[DFT-r2SCAN] Al₂N₄ScY [C2/m], (001) in-plane biaxial strain of +3% (remark: doubtful: two programs disagree under PBEsol): d_max from Al to its first coordination shell = 2.244 angstrom
[DFT-r2SCAN] ordered Sc₀.₂₅Al₀.₇₅N [Amm2], under an applied pressure of 5 GPa: d_max from Al to its first coordination shell = 1.949 angstrom, ΔV/V = -2.492 %
[DFT-PBEsol] ordered Al₂As₀.₅Sb₀.₅Bi [P2/m], under an applied pressure of 0.5 GPa: d_max from Al to its first coordination shell = 3.038 angstrom, ΔV/V = -0.758 %
[DFT-r2SCAN] Al₃GaN₃P [Amm2]: d_max from Al to its first coordination shell = 2.026 angstrom